DFT results

Within PBE, Cs2HgI4 (space group P2_1/m) is found to have a magnetic moment of 0.00 Bohr magnetons per atom.
Pb2In2Sb2Te3 (space group R-3m) was studied in r²SCAN+rVV10, where its crystal density equals 6.47 g cm⁻³, its energy relative to competing phases equals 73 meV atom⁻¹ and its cohesive energy (E_coh) equals 3.02 eV atom⁻¹.
Within r²SCAN+U, Rb2PaWO6 (space group I4/mmm) is found to have an E_f of -2.79 eV atom⁻¹.
Within rev-vdW-DF2, ordered CdTe0.6Se0.4 (space group R3m) is found to have a V/N of 32.7 Å3/atom.